{"formula": "B2PN", "sg": "Pm", "xc": "r²SCAN+rVV10", "atomic volume [Å³/atom]": 12.5}
{"formula": "Pd2NiCo", "sg": "P-6m2, hexagonal", "xc": "HSE06 hybrid DFT", "atomic volume [Å³/atom]": 14.0}